First-principles data

PET-MAD-S 1.6 (machine-learned potential) predicts that trigonal InAgAsCl (P3m1) ((0001)-plane biaxial strain: -1%) has a volume of 28 Å³/atom.
PET-MAD-S 1.6+D3(BJ) (machine-learned potential) gives Ba2TiSnO6 (Pmm2) a volume of 13 Å³/atom.
PBE predicts that CaCu5-type Co$_5$La ((0001)-plane biaxial strain: -1%) has a computed band gap of 0.0 eV.
LDA gives an atomically thin sheet of GeBiSbTe4 (εxx = +3%, other strain components zero, x ∥ shortest lattice vector) (remark: doubtful) an electron affinity of 4.5 eV.
PBE gives TlGaPAs (R3m) a density of 6.039 g/cm³, a mean distance to the nearest neighbour of 2.526 Å, a lattice constant a of 4.178 Å, a lattice constant c of 20.74 Å and a mean distance from the Tl site to its 4 nearest neighbours of 2.651 Å.
PBEsol gives orthorhombic AuRuGe$_2$ (Pmn2$_1$) a volume of 16 Å³/atom.
rev-vdW-DF2 predicts that monoclinic Ge$_4$SSe$_2$Te (Pm) (+1% [010] uniaxial strain) has a volume of 24 Å³/atom.
rigid-ion Morse (force field) predicts that orthorhombic Sn$_2$GeSiO$_8$ (Cmmm) ((010)-plane biaxial strain: -0.5%) has an energy relative to the unstrained cell of 1.104 meV/atom and a mean in-plane stress, positive in tension of -3.454 GPa.